compound  symmetry  functional  result
Sn2GeSi3N8  Pm  PET-OMAD-S (machine-learned potential)  volume per atom 12.6 A^3/atom
PNbS4  Cm  r2SCAN+D3(BJ)  average distance from the P site to its 6 nearest neighbors 2.334 angstrom